CuNi5Co2 [Immm, no. 71]; DFT (r2SCAN); unscreened Drude ħω_p: 5.69 eV; minimum unscreened plasma energy over polarizations: 5.14 eV; plasmonic figure of merit −ε′/ε″ at 633 nm: 0.58; solar absorptance αs (opaque): 29 %; daylight transmittance of a 10 nm film: 19 %; hyperbolic window width: 0.00 eV
WLaBa2O6 [C2/m, no. 12]; r2SCAN+U; spacing between the uppermost valence band and the next one of like spin: 2.33 eV